Simulation summary

Formula & Space group & System & Method & Remark & Result \\
\hline
reaction MoCp2* + O* → Mo(cyclo[CCHCHCHCH])(Cp)* + OH* on Mo(111) & - & - & optB88-vdW//rev-vdW-DF2 & this method puts whole depositions too far uphill & reaction energy with each species adsorbed separately 0.42 eV \\
MgAl$_2$O$_4$ spinel & Fd$\bar{3}$m & arsenic substituting for magnesium (As$_\text{Mg}$) & G0W0@r2SCAN + r2SCAN relaxation energies & an unsure finite-size correction; the host's gap may be too narrow; not converged with the cell's size; not checked against measurements & ε(3+/1+) − E$_v$ 3.61 eV \\
surface reaction WCl$_5$(ads) + AlH$_3$(ads) → AlH$_3$Cl(ads) + WCl$_4$(ads) on W(110) & - & - & RPBE//rev-vdW-DF2 & this method puts whole depositions too far uphill & reaction energy with each species adsorbed separately -1.00 eV \\
amorphous InGaZnO$_4$ & - & Zn atom (bonded to 4 O; 3.38 Å from the defect) at an O vacancy holding two H (charge 0; as two H on metals; the missing O was bonded to 3 In and 1 Zn; nearest metals In at 2.1 Å, In at 2.3 Å, Zn at 2.3 Å, In at 2.4 Å and Zn at 2.9 Å) & HSE06 on r2SCAN geometries & such values missed their lab check; a learned potential made the glass; includes a lasting rearrangement of the glass & ⁶⁷Zn NMR quadrupolar coupling parameter C_Q 22.1 MHz \\
RuAl(110) (clean surface) & - & Cl atom (bonded to Sn, and to Ru of the surface; Cl-Sn 2.78 Å, Cl-surface Ru 2.40 Å) of intact adsorbed SnCl4, at a coverage of 1.00/nm² & PBEsol ΔSCF on r2SCAN+rVV10 geometries & its lab check passed, but had no case like this; partly dissociated, with a bond stretched by over 18%; at best metastable, as a reacted form is lower & Cl 2p3/2 core-electron binding energy (CEBE) from E$_F$ on a scale anchored to one measured line 197.73 eV \\
gas-phase dissociative electron attachment e⁻ + SnMe3(CH2Ph) → SnMe3⁻ + CH2Ph & - & - & r2SCAN-D4//ωB97X-D3(BJ) & not checked against measurements & thermochemical threshold E$_{th}$(0 K) 0.71 eV \\
gaseous Y(SH)3 & - & name: tris(sulfanyl)yttrium & binary-encounter-Bethe (BEB) theory on Hartree-Fock orbitals with an ωB97M-V threshold & not checked against measurements; Hartree-Fock's electronic state may differ from DFT's & Maxwellian-averaged ionization rate coefficient at an electron temperature of 2 eV 6.5e-16 m³/s; Maxwellian-averaged ionization rate coefficient at an electron temperature of 3 eV 5e-15 m³/s; Maxwellian-averaged ionization rate coefficient at an electron temperature of 5 eV 3e-14 m³/s; Maxwellian-averaged ionization rate coefficient at an electron temperature of 10 eV 1.4e-13 m³/s \\
the reaction Ti(CH3CH(CH3)O)4(g) + 6 Al(CH3)2Cl(g) → Al3Ti(s) + 3 Al(CH3)Cl2(g) + 4 CH3CHCH2(g) + 4 CO(g) + 8 H2(g) + 5 CH3(g) & - & - & r2SCAN+rVV10//rev-vdW-DF2 & this method missed its lab check, putting depositions too far uphill & E$_{elec}$(products) − E$_{elec}$(reactants) 23.85 eV; free energy of reaction, ΔG$_r$, at 200 °C and a partial pressure of 1 bar for each gas 10.78 eV; free energy of reaction, ΔG$_r$, at 300 °C and a partial pressure of 1 bar for each gas 8.56 eV; free energy of reaction, ΔG$_r$, at 400 °C and a partial pressure of 1 bar for each gas 6.34 eV \\